First-principles data

At the r2SCAN+rVV10 level, ScInTe3 [Cmc21] shows an elastic shear modulus of 14.4 GPa, an elastic modulus (E) of 36.5 GPa, a negative ratio of transverse to axial strain of 0.27, a mass per unit volume of 5.46 g/cm3, a bulk modulus under hydrostatic loading of 24.8 GPa and a universal anisotropy of 2.0.
According to r2SCAN+U, BaCaCo2Fe2O7 [P1] has an elastic shear modulus of 35.7 GPa, an elastic modulus (E) of 95.8 GPa, a negative ratio of transverse to axial strain of 0.34, a mass per unit volume of 4.77 g/cm3, a bulk modulus under hydrostatic loading of 101 GPa and a universal anisotropy of 0.09.
According to DFT-r2SCAN, Ti2CdC [P63/mmc] has an elastic shear modulus of 70.5 GPa, an elastic modulus (E) of 178 GPa, a negative ratio of transverse to axial strain of 0.26, a mass per unit volume of 6.13 g/cm3, a bulk modulus under hydrostatic loading of 123 GPa and a universal anisotropy of 1.0.
At the r2SCAN+rVV10 level, SbSe2 [R-3m] shows an elastic shear modulus of 13.4 GPa, an elastic modulus (E) of 35.4 GPa, a negative ratio of transverse to axial strain of 0.32, a mass per unit volume of 5.80 g/cm3, a bulk modulus under hydrostatic loading of 27.0 GPa and a universal anisotropy of 2.3.